DFT results

DFT-PBEsol run on LiZn, film with its surfaces parallel to the (111) planes, t ≈ 14 Å, outermost Li atoms replaced with Mg finished: work function = 3.16 eV
DFT-PBEsol run on BiSb3SeTe5 (010) (Cm), d_slab = 6.4 Å finished: work function = 4.69 eV